DFT results

| crystal | symmetry | system | method | remark | result | experimental value |
|---|---|---|---|---|---|---|
| CdI2-type magnesium dichloride | - | ultrathin sheet, 1 layer thick | PBE+D3 | - | E_vac − E_CBM 2.01 eV | - |
| LiAgPdH₂ | Cmcm | - | r2SCAN | - | theoretical density 6.890 g/cc; average nearest-neighbor distance 1.823 angstrom; cell length a 4.498 angstrom; lattice constant b 10.65 angstrom; c-axis length 4.492 angstrom; mean nearest-neighbour distance of Ag 1.953 angstrom | - |
| orthorhombic InS | Pnnm | (001) surface, 7.9 Å film | HSE06 | - | calculated electronic band gap 2.03 eV | bulk InS (orthorhombic, Pnnm): band gap 1.9 eV |
| MgCdZn₂Sn₂O₈ | Pm | - | PBE | - | heat of formation -1.59 eV per atom | - |
| HfZrN2 | P4/mmm | - | PBEsol | - | calculated electronic band gap 0.00 eV | - |
| SrCa₃Pb₁₂ | Im3̄m | - | PBE | - | cell length a 9.966 angstrom | - |
| Cd₅S₄Se | R3m | (112̄0) surface plane, t_film = 4.2 Å | PBEsol | - | surface energy 0.34 J/m² | - |
| lanthanum copper oxyselenide (LaCuOSe) | P4/nmm | (100) surface plane, t_film = 6.0 Å | PBEsol | - | E_vac − E_CBM 2.38 eV | - |
| Nb2S3Se | P3m1 | Fe substituting for Nb (next to 6 S), 1 in 8 | PBE+D3(BJ) | doubtful | cell length a 3.297 angstrom; c-axis length 12.03 angstrom; avg. dopant–NN distance (6 neighbors) 2.338 angstrom; ΔV/V (per-atom volumes) -2.457 % | - |
| BiSb₃Se₃Te₃ | - | ultrathin sheet | HSE06 | doubtful | E_vac − E_CBM 4.57 eV | - |
| BaZrGe2 | Pmn21 | - | MACE-MPA-0 (machine-learned potential) | without LO-TO splitting | highest Γ-point phonon frequency 179 1/cm | - |
| HfTiO4 | Pmma | (100) surface, 3.9 Å film | WC | - | E_vac − E_CBM 4.49 eV | - |
| Sc₄S₃Se₃ | - | neutral antisite Se on the S sublattice (6-fold site) in a sheet, supercell size: 20 atoms, reference: pure elements | PET-OMat-S (machine-learned potential) | - | formation enthalpy 0.29 eV | - |
| Hf₂Ta₃C₅ | C2/m | - | PBEsol | - | density of states N(E) averaged over approximately E_F ± 0.4 eV 0.264 states/eV per atom | - |
| Ge₂STe | R3m | neutral antisite Ge on the Te sublattice, supercell size: 28 atoms, reference: pure elements | rev-vdW-DF2 | doubtful | formation enthalpy 1.56 eV | - |
| In₃P₂As | I4/mmm | Pb incorporated on the In sublattice (next to 4 As and 2 P), 6.67% Pb-doped | AM05 | - | density of states N(E) averaged over approximately E_F ± 0.4 eV 0.491 states/eV per atom | - |
| BaSrLiReO6 | F-43m | - | LDA | - | conduction-band effective mass 0.87 m_0 | - |
| Na₄Br₃Cl | Pm3̄m | - | PBE | - | ⟨ε_∞⟩ 2.744; directionally averaged long-wavelength refractive index 1.657; optical birefringence (extraordinary minus ordinary) 0.000 | - |
| Ga₂AlInO₆ | R3 | - | RPBE | doubtful: it includes the strain energy of another functional's geometry | heat of formation -1.80 eV per atom | - |
| Co₃Fe | Pm3̄m | neutral vacancy on the Co sublattice, supercell of 32 atoms, under cobalt-rich conditions | PBEsol | - | formation enthalpy 1.95 eV | - |
| B1 yttrium monoantimonide | - | (001) surface plane, t_film = 15.3 Å | SevenNet-0 (machine-learned potential) | - | surface energy 0.53 J/m² | - |
| Al₃NPSb | Cm | - | r2SCAN | - | heat of formation -0.59 eV per atom | - |
| GeSiO₄ | C2 | Bi incorporated on the Ge sublattice, 1 out of 6 | PBEsol | - | cell length a 9.017 angstrom; lattice constant b 5.114 angstrom; c-axis length 8.573 angstrom; avg. dopant–NN distance (4 neighbors) 2.108 angstrom; ΔV/V (per-atom volumes) 4.387 % | - |
| gallium(II) telluride (GaTe) | - | neutral antisite Ga on the Te sublattice in a sheet, 36-atom supercell | HSEsol | doubtful | net spin magnetic moment per cell 1 μB | - |
| Hg₂Zn₃S₄Se | Imm2 | (010) surface plane, t_film = 7.9 Å | LDA | - | ionization potential (IP) 5.38 eV | - |
| Ba6SiGeO10 | I-42m | - | SevenNet-0 (machine-learned potential) | doubtful: the cell and its end members may not have kept one structure | mixing energy relative to Ba₃GeO₅ and Ba₃SiO₅ in the I4/mcm structure 2.266 meV per atom | - |
| TaMoN2 | Pmm2 | O substituting for N (next to 2 Mo and 4 Ta), 6.25% O | r2SCAN | - | cell length a 2.875 angstrom; lattice constant b 2.903 angstrom; c-axis length 5.049 angstrom; avg. dopant–NN distance (6 neighbors) 2.271 angstrom; ΔV/V (per-atom volumes) 0.512 % | - |
| dimolybdenum nitride (Mo₂N) | R3̄m | (112̄0) surface plane, t_film = 5.8 Å | RPBE | doubtful: it includes the strain energy of another functional's geometry | surface energy 2.54 J/m² | - |
| MnP-type platinum monogermanide | - | (100) surface plane, t_film = 11.6 Å | PBEsol | - | density of states N(E) averaged over approximately E_F ± 0.2 eV 0.349 states/eV per atom | - |
| potassium metaantimonate (KSbO₃) | R3̄ | Mo incorporated on the Sb sublattice, 1 out of 8 | PBE | doubtful | largest atomic spin magnetic moment 0.423 μB | - |
| CsRbNa4B2O6 | Pmm2 | - | PBEsol | doubtful: it includes the strain energy of another functional's geometry | heat of formation -1.98 eV per atom | - |
| HfLiGa | P6̄m2 | (112̄0) surface plane, t_film = 8.8 Å | PBEsol | - | density of states N(E) averaged over approximately E_F ± 0.2 eV 1.082 states/eV per atom | - |